compound, symmetry, method, avg. Im ε_inter for λ from 800 to 2500 nm
MgPtAl, P-62m, r2SCAN, 52
HoPdTl, P-62m, r2SCAN, 30
UFe2Ni, P4/mmm, r2SCAN, 37
TiTaAu, P4/nmm, r2SCAN, 28
SmRhBi, Pnma, r2SCAN, 18
Ca3HfZr2As6, C2/m, r2SCAN, 11
Hf3InCN, P-3m1, r2SCAN, 33
Mn3Co, P4/mmm, r2SCAN, 19